Calculated properties

a TaO₂(110)/cubic PbTiO₃(100) junction was studied in r²SCAN+rVV10 (remark: this method failed a lab check: work of separation), where its interfacial work of separation equals 1.94 J/m2.
Within HSE06, ZnTe(110) on a CuAlTe₂(110) substrate (remark: this method missed its lab check) is found to have a conduction band offset (ZnTe relative to CuAlTe₂) of -0.30 eV.
Within r²SCAN with HSE06 band edges, NbRh on Si(001) (remark: this method failed its lab check) is found to have a Schottky barrier height for electrons of 0.36 eV and a Schottky barrier height for holes of 0.76 eV.
Within r²SCAN+rVV10, a BeO(101̄0)/LaCuO₂(011̄2) junction is found to have an interfacial work of separation of 0.99 J/m2, a shortest interfacial contact distance of 1.61 Å and an interface dipole potential step ΔV of 0.65 eV.
a CoSi(110)/SrO(100) junction was studied in r²SCAN+rVV10 (remark: this method failed a lab check: work of separation), where its interfacial work of separation equals 1.08 J/m2.
KNiF₃(100) on a BaSrTi₂O₆(110) [perovskite (100)] substrate was studied in r²SCAN+rVV10 with HSE06 band edges, where its valence band offset (KNiF₃ relative to BaSrTi₂O₆) equals -1.94 eV and its conduction band offset (KNiF₃ relative to BaSrTi₂O₆) equals 1.00 eV.
Within r²SCAN+rVV10, P63/mmc Tm(0001) on P-3m1 Sm2O2Se(01-11) is found to have a shortest interfacial contact distance of 2.14 Å and an interface dipole potential step ΔV of 0.77 eV.
Within r²SCAN+rVV10, a Ti₉Se₂(010)/V₂AlC(0001) junction is found to have an interfacial work of separation of 3.62 J/m2, a shortest interfacial contact distance of 2.47 Å and a ΔΦ (Ti₉Se₂ relative to V₂AlC) of -0.86 eV.